dried a-SiO2 substrate with strained Si exposed at the surface and free OH at 1.4 groups/nm², reaction SnCl4 → SnCl3* + Cl* (opening one of the surface's Si-O bonds), 1.45 nm² periodic slab, gas held at 10 Pa / transition-state theory on HSE06-D3(BJ)//r2SCAN+rVV10 (remark: r2SCAN+rVV10 missed its lab check on sticking probabilities; an unconfirmed saddle; one patch of a glass that a learned potential made; the slab has a lower form; with estimated vibrations) / log10 of the net rate per site in s⁻¹, ignoring competing reactions (150 °C) 2.5 / log10 of the net rate per site in s⁻¹, ignoring competing reactions (250 °C) 2.0 / log10 of the net rate per site in s⁻¹, ignoring competing reactions (350 °C) 1.8 / log10 of the net rate per site in s⁻¹, ignoring competing reactions (450 °C) 1.6